DFT results

Crystal; System; Method; Remark; Si 2p binding energy shift with respect to the same atom without the defect [eV]
SiO2 on Si(001); "Si atom (bonded to 1 F at 1.59 Å, 1 O at 1.64 Å and 2 Si at 2.33 to 2.37 Å; bonded to the added F; 0.8 Å into the Si from the interface) at a regular Si-Si bond with added 2 F (charge 0; 1.1 Å into the amorphous SiO2 from the interface) in a stack"; r2SCAN ΔSCF on HSE06 geometries; "atoms' shifts narrowly missed their lab check; one small model of the interface; atoms move off their sites; the frozen core made Si's shifts 12% too large in test molecules"; 1.01
SiO2/4H-SiC stack with (0001) and (000-1) interfaces; "Si atom (bonded to 3 O at 1.61 to 1.66 Å and 1 Si at 2.41 Å; 1.3 Å from the defect's centre; 3.6 Å into the amorphous SiO2 from the interface at the Si face (0001) of 4H-SiC) at an O vacancy (charge +2; 2.7 Å into the amorphous SiO2 from the interface at the Si face (0001) of 4H-SiC) in a stack"; r2SCAN ΔSCF on HSE06 geometries; "atoms' shifts narrowly missed their lab check; one small model of the interface; the frozen core made Si's shifts 12% too large in test molecules; not converged with the cell's size"; -0.24